Computed values

Formula & Symmetry & Theory & Total magnetic moment per atom [μB per atom] \\
\hline
cobalt rhenium fluoride (CoReF6) & R-3 & r²SCAN+U & 0.00 \\
Y-Mn-Ga-Sn compound YMn6Ga2Sn4 & P6/mmm & r2SCAN meta-GGA & 1.62 \\
scandium chromium oxide (Sc2Cr2O7) & C2/m & r²SCAN+U & 0.00 \\
Mn-Ni-Al compound Mn3Ni4Al & I4/mmm & r2SCAN meta-GGA & 1.78 \\
gadolinium rhenium bromide (Gd4ReBr4) & P4/ncc & r²SCAN+rVV10 & 3.22 \\
rubidium manganese sulfide (RbMn4S8) & R-3m & r2SCAN meta-GGA & 0.40 \\
rubidium iron fluoride (Rb3FeF6) & Fm-3m & r²SCAN+U & 0.00 \\
Fe-Ni-Ga compound Fe2Ni3Ga & P-3m1 & r2SCAN meta-GGA & 1.26 \\